Computed values

RPBE//rev-vdW-DF2 run on cyclo[CCHCHCHCHCH]* + O* → cyclo[CCCHCHCHCH]* + OH* on Ru(10-15) finished: activation barrier from the separately adsorbed reactants = 1.67 eV